With r2SCAN meta-GGA, we obtain for Na2Ag2Cl3Br (space group P4/mmm) a theoretical density of 4.135 g/cm³, a mean distance to the closest neighbouring atom of 2.792 Å, a lattice parameter a of 5.676 Å, a c-axis lattice parameter of 5.584 Å, an average distance between Na and its 6 nearest neighbours of 2.823 Å and an average distance between Ag and its 6 nearest neighbours of 2.823 Å.